| Crystal | Space group | System | Theory | Remark | Result |
|---|---|---|---|---|---|
| α-Al2O3 | - | C replacing O, spin-polarized, total moment 1 μB at charge state -1 and 0 μB at charge state -2, not the lowest-energy structure but a metastable one at charge state -2 | hybrid DFT (HSE06) | such values missed their lab check | emission width at 0 K (electron capture at charge -1) 0.76 eV; emission width at 0 K (hole capture at charge -2) 0.77 eV |
| InGaZnO4 | P2/m | complex formed by Si replacing Ga and the Ga vacancy, ordered cations, spin moment of 1 μB in the -1 charge state and 0 μB in the -2 charge state, with the -1 state in a metastable geometry | DD-r2SCAN | one charge is never the lowest (negative U); such values missed their lab check | emission width at 0 K (electron capture at charge -1) 0.50 eV; emission width at 0 K (hole capture at charge -2) 0.39 eV |
| 2H-WS2 | P63/mmc | C on S's site, net spin 0 μB at charge 0 and 1 μB at charge -1 | DFT (r2SCAN) | such values missed their lab check | emission width at 0 K (electron capture at charge 0) 0.11 eV; emission width at 0 K (hole capture at charge -1) 0.10 eV |
| periclase (MgO) | - | Cu replacing Mg, M_tot = 1 μ_B at q = 0, M_tot = 0 μ_B at q = -1 | DD-r2SCAN | such values missed their lab check | emission width at 0 K (electron capture at charge 0) 0.78 eV; emission width at 0 K (hole capture at charge -1) 0.75 eV |